calcium rhodium gallium silicide CaRh2GaSi (space group P4/nmm), Cu at the Ga position, 1 in 6 / HISS / density of electronic states g(E) within roughly 0.4 eV on either side of the Fermi level 0.239 states/eV per atom
intermetallic Pt6AuIn (space group P4/mmm), neutral antisite Pt on the In sublattice, 32-atom cell / mBEEF / density of electronic states g(E) within roughly 0.4 eV on either side of the Fermi level 0.915 states/eV per atom
barium gold gallium silicide BaAu2GaSi (space group Cmme) / r²SCAN+rVV10 / density of electronic states g(E) within roughly 0.4 eV on either side of the Fermi level 0.467 states/eV per atom
CaZn2Si2 (space group I4/mmm), As substituting for Si, 1 in 10 / r²SCAN+SOC / density of electronic states g(E) within roughly 0.4 eV on either side of the Fermi level 0.250 states/eV per atom
intermetallic Hf4AgAu3Cu16 (space group P-43m) / r²SCAN / density of electronic states g(E) within roughly 0.4 eV on either side of the Fermi level 0.408 states/eV per atom / ΔH_mix relative to HfAuCu4 (F-43m) and HfAgCu4 (F-43m) -1.007 meV atom⁻¹
V2ZnN (space group R-3m), neutral V-on-Zn antisite, 28-atom cell / r²SCAN / density of electronic states g(E) within roughly 0.4 eV on either side of the Fermi level 0.594 states/eV per atom
Ta4NbV3C8 (space group Pmm2) / GGA-PBEsol / density of electronic states g(E) within roughly 0.4 eV on either side of the Fermi level 0.429 states/eV per atom
copper zinc aluminum selenide Cu2ZnAlSe4 (space group I-42m), Si at the Al position, 1 in 4 / HSE / density of electronic states g(E) within roughly 0.4 eV on either side of the Fermi level 0.381 states/eV per atom
rhodium selenide Rh3Se8 (space group R-3), Ga at the Rh position, 1 in 9 / r²SCAN / density of electronic states g(E) within roughly 0.4 eV on either side of the Fermi level 0.350 states/eV per atom
intermetallic CrAu6In (space group P4/mmm) / HSE (remark: not the ground state) / density of electronic states g(E) within roughly 0.4 eV on either side of the Fermi level 0.288 states/eV per atom / spin polarisation near the Fermi level 7.94 % / maximum atom-resolved spin moment 4.161 μB
V4InC2Sb (space group P-6m2), W at the vanadium position (site 2 of 2), 1 in 16 / LDA / density of electronic states g(E) within roughly 0.4 eV on either side of the Fermi level 0.801 states/eV per atom
intermetallic Mg8LaAg4 (space group I4/mmm), Pb at the Ag position, 25% Pb / GGA-PBEsol / density of electronic states g(E) within roughly 0.4 eV on either side of the Fermi level 0.427 states/eV per atom
body-centered cubic sodium / MS-B86bl / density of electronic states g(E) within roughly 0.4 eV on either side of the Fermi level 0.483 states/eV per atom
Sn4S4Te3Se (space group Pm) / LDA / density of electronic states g(E) within roughly 0.4 eV on either side of the Fermi level 0.222 states/eV per atom
intermetallic Pt5In (space group P-62m), Fe at the Pt position (next to 2 In and 10 Pt), 1 in 30 / r²SCAN / density of electronic states g(E) within roughly 0.4 eV on either side of the Fermi level 0.863 states/eV per atom / spin polarisation near the Fermi level -8.20 % / total spin magnetic moment of the cell 5.955 μB / maximum atom-resolved spin moment 3.570 μB
hafnium germanide Hf3Ge2 (space group P4/mbm), Cr at the Ge position, 1 in 12 / r²SCAN / density of electronic states g(E) within roughly 0.4 eV on either side of the Fermi level 0.614 states/eV per atom
Ni6Cu5Al (space group Immm), Cd substituting for Cu (site 3 of 3), 1 in 15 / r²SCAN / density of electronic states g(E) within roughly 0.4 eV on either side of the Fermi level 0.959 states/eV per atom
rhombohedral nickel carbide, Re at the Ni position, 1 in 24 / LDA / density of electronic states g(E) within roughly 0.4 eV on either side of the Fermi level 0.622 states/eV per atom
scandium selenide Sc5Se4 (space group I4/m) / HISS / density of electronic states g(E) within roughly 0.4 eV on either side of the Fermi level 0.618 states/eV per atom
Si4GeSn3 (space group Cmm2), neutral Si vacancy (next to 1 Ge, 2 Si and 1 Sn), 32-atom cell / rev-vdW-DF2 / density of electronic states g(E) within roughly 0.4 eV on either side of the Fermi level 0.219 states/eV per atom
Ge15C (space group P1), neutral Ge vacancy (site 11 of 15), 32-atom cell / HISS / density of electronic states g(E) within roughly 0.4 eV on either side of the Fermi level 0.120 states/eV per atom
barium calcium manganese oxide BaCaMn2O5 (space group P4/mmm), Na at the Ca position, 1 in 4 / r²SCAN+rVV10 (remark: not the ground state) / density of electronic states g(E) within roughly 0.4 eV on either side of the Fermi level 0.165 states/eV per atom / spin polarisation near the Fermi level 99.52 % / total spin magnetic moment of the cell 31 μB / maximum atom-resolved spin moment 3.348 μB
Cu2ZnSnSe2Te2 (space group Fmm2), Mg at the Cu position, 1 in 8 / r²SCAN / density of electronic states g(E) within roughly 0.4 eV on either side of the Fermi level 0.191 states/eV per atom
intermetallic CrPt2Ni (space group I-4m2), Co at the Ni position, 1 in 8 / GGA-PBEsol / density of electronic states g(E) within roughly 0.4 eV on either side of the Fermi level 1.200 states/eV per atom / spin polarisation near the Fermi level -3.89 % / total spin magnetic moment of the cell 1.642 μB / maximum atom-resolved spin moment 2.252 μB
scandium zirconium selenide Sc6ZrSe8 (space group I4/mmm), S at the Se position (6-fold site), 1 in 16 / r²SCAN / density of electronic states g(E) within roughly 0.4 eV on either side of the Fermi level 0.519 states/eV per atom
WC-type niobium nitride / HISS / density of electronic states g(E) within roughly 0.4 eV on either side of the Fermi level 0.032 states/eV per atom
intermetallic HfCuZn (space group P31m), Pd at the Cu position (next to 6 Hf and 3 Zn), 1 in 9 / BEEF-vdW / density of electronic states g(E) within roughly 0.4 eV on either side of the Fermi level 0.651 states/eV per atom
Hf3Rh2NiGa2Al (space group Cm), neutral N interstitial, 27-atom cell / GGA-PBEsol / density of electronic states g(E) within roughly 0.4 eV on either side of the Fermi level 0.483 states/eV per atom
platinum copper selenide Pt4CuSe8 (space group R-3m), S at the Se position (3-fold site), 1 in 16 / vdW-DF3-opt1 / density of electronic states g(E) within roughly 0.4 eV on either side of the Fermi level 0.269 states/eV per atom
titanium tantalum carbide Ti5Ta3C4 (space group R3m) / vdW-DF-cx (remark: doubtful: the average over energy may be far from the value at the Fermi level itself, and can even change the other way) / density of electronic states g(E) within roughly 0.4 eV on either side of the Fermi level 0.671 states/eV per atom
intermetallic Ru3CoNi2Al6 (space group I4/mmm), neutral antisite Al on the Ru sublattice (site 2 of 2), 24-atom cell / optB88-vdW / density of electronic states g(E) within roughly 0.4 eV on either side of the Fermi level 0.373 states/eV per atom
intermetallic Ag3Al5 (space group P-4m2), Pd at the Ag position (next to 4 Ag and 8 Al), 1 in 12 / r²SCAN+SOC / density of electronic states g(E) within roughly 0.4 eV on either side of the Fermi level 0.348 states/eV per atom